Calculated properties

α-cristobalite SiO2(101) with 4.9 single silanols per nm², band of the bend of OH bonded to Hf and Si (one mode per cell) at the reacting site before the step O-HfCl3* + NH3 → O-HfCl2(NH2)* + HCl (earlier: HfCl4 binds at O-H and loses Cl as HCl), 1.6 nm² cell; rev-vdW-DF2 (remark: not checked against measurements); infrared intensity I⊥ (per cell, field perpendicular to the surface plane) 85 km/mol
Si(100)-(2×1) surface made up of H–Si–Si–NH2 dimers with all NH2 groups on one side of the row, band of the symmetric N-H stretch of weakly hydrogen-bonded NH2 bonded to Si (one mode per cell) at the reacting site after the step N-H* + SiMe3(NMe2) → N-SiMe3* + HNMe2, slab model with a cell area of 1.2 nm²; DFT (PBEsol) (remark: not checked against measurements; the product may have lower forms); infrared intensity I⊥ (per cell, field perpendicular to the surface plane) 7.3 km/mol